LAK on r2SCAN geometries gives an O atom (bonded to 1 In, 1 Ga and 1 Zn; 3.59 Å from the defect) at an O vacancy holding one H (charge -1; as H on metal; the missing O was bonded to 3 In; nearest metals In at 2.0 Å, In at 2.6 Å, In at 2.9 Å, Zn at 3.1 Å and In at 3.6 Å) in InGaZnO4 in a low-density amorphous state at 4.75 g/cm³ (remark: such values missed their lab check; a learned potential made the glass; metals trap two of the electrons, and in HSE06 such forms are almost never as stable as charge +1; the sign means little, as η is near 1) a ¹⁷O quadrupolar coupling constant C_Q of 5.22 MHz.